Computed values

Calculations on single-layer α-In₂Se₃ (at -1% biaxial strain, uniform polarization reversal at fixed lattice, starting with the fourfold metal below and sixfold above, s is the path length over all atoms) with r2SCAN+rVV10 (remark: not checked against measurements) yield a height of the middle anion above the metals' mean at s = 0.27 Å of 0.40 Å, a height of the middle anion above the metals' mean at s = 0.55 Å of 0.38 Å, a height of the middle anion above the metals' mean at s = 0.76 Å of 0.36 Å, a height of the middle anion above the metals' mean at s = 1.01 Å of 0.32 Å, a height of the middle anion above the metals' mean at s = 1.25 Å of 0.28 Å and a height of the middle anion above the metals' mean at s = 1.58 Å of 0.21 Å.